TaMnCoAl (space group F-43m) by SevenNet-0 (machine-learned potential) (remark: without LO-TO splitting) → top zone-centre optical mode 273 cm⁻¹
orthorhombic ordered PbHf0.5Ti0.5O3 (space group Amm2, #38) by PBEsol (remark: without LO-TO splitting) → top zone-centre optical mode 790 cm⁻¹
monoclinic ordered PtCoGe0.5Si1.5 (space group Pm, #6) by SevenNet-0 (machine-learned potential) (remark: without LO-TO splitting) → top zone-centre optical mode 330 cm⁻¹
RhPt (space group R-3m), +2.4% shear strain between [1-100] and [11-20] by PBEsol (remark: without LO-TO splitting) → top zone-centre optical mode 232 cm⁻¹
AlB2-type tungsten diboride by PBEsol (remark: without LO-TO splitting) → top zone-centre optical mode 861 cm⁻¹
SnSi3Ge4 (space group Pmm2), +2% biaxial strain in the (001) plane by LDA (remark: without LO-TO splitting) → top zone-centre optical mode 390 cm⁻¹
trigonal ordered In0.25Ga0.75Te (space group P3m1, #156) by PBE+D3(BJ) (remark: without LO-TO splitting) → top zone-centre optical mode 282 cm⁻¹
orthorhombic ordered Mg0.5Cd0.5S0.75Se0.25 (space group Cmmm, #65) by PBEsol+D3(BJ) (remark: without LO-TO splitting) → top zone-centre optical mode 315 cm⁻¹
AlB2-type HfB2 (space group P6/mmm), -1.6% uniaxial strain along [0001] by MACE-MPA-0 (machine-learned potential) (remark: without LO-TO splitting) → top zone-centre optical mode 714 cm⁻¹
CuAu-ordered Ga0.5Al0.5N (space group P-4m2, #115), uniaxially strained by -3% along [001], zero transverse strain by revPBE+D3(BJ) (remark: without LO-TO splitting) → top zone-centre optical mode 724 cm⁻¹
monoclinic ZnN2H4Se (space group P21, #4) by PET-OMAD-S (machine-learned potential) (remark: without LO-TO splitting) → top zone-centre optical mode 3308 cm⁻¹
rhombohedral cadmium(II) chloride (CdCl2) (space group R-3m, #166) by r2SCAN+D3(BJ)-ATM (remark: without LO-TO splitting) → top zone-centre optical mode 230 cm⁻¹
rhombohedral BaSnS3 (space group R3m, #160) by PET-OMat-S (machine-learned potential) (remark: without LO-TO splitting) → top zone-centre optical mode 249 cm⁻¹
Mg3Cd3P4 (space group P-42m) by PBEsol (remark: without LO-TO splitting) → top zone-centre optical mode 346 cm⁻¹
CuSbTe2 (space group P3m1) by PET-OMat-S (machine-learned potential) (remark: without LO-TO splitting) → top zone-centre optical mode 179 cm⁻¹
monoclinic ordered AlAs0.75Sb0.25 (space group Cm, #8) by SevenNet-l3i5+D3(BJ) (machine-learned potential) (remark: without LO-TO splitting) → top zone-centre optical mode 353 cm⁻¹
tetragonal ScZn2 (space group I4/mmm, #139) by PBEsol (remark: without LO-TO splitting) → top zone-centre optical mode 208 cm⁻¹
hydrophilite (calcium chloride) by PBE (remark: without LO-TO splitting) → top zone-centre optical mode 240 cm⁻¹
tetragonal MgYLuO4 (space group I4mm, #107) by SevenNet-0 (machine-learned potential) (remark: without LO-TO splitting) → top zone-centre optical mode 828 cm⁻¹
cubic calcium titanium oxide (space group Pm-3m, #221), at 3 GPa by PET-OMAD-S (machine-learned potential) (remark: without LO-TO splitting) → top zone-centre optical mode 596 cm⁻¹
trigonal ordered Sn1.5Si0.5C (space group P3m1, #156) by MACE-MPA-0 (machine-learned potential) (remark: without LO-TO splitting) → top zone-centre optical mode 865 cm⁻¹
In7AlN7As (space group Pm) by PET-OMat-S (machine-learned potential) (remark: without LO-TO splitting) → top zone-centre optical mode 602 cm⁻¹
cubic ordered Sc0.75Al0.25N (space group P-43m, #215), ε_[110] = -1.5%, uniaxial by PBEsol (remark: without LO-TO splitting) → top zone-centre optical mode 635 cm⁻¹
SrCd2F6 (space group P-3m1) by PBEsol (remark: without LO-TO splitting) → top zone-centre optical mode 364 cm⁻¹